Simulation summary

yttrium indium oxide YIn5O9 (space group Cm, no. 8) | LDA (remark: doubtful: it includes the strain energy of another functional's geometry) | formation energy referenced to the C2/m phases of Y2O3 and In2O3: 0.041 meV/atom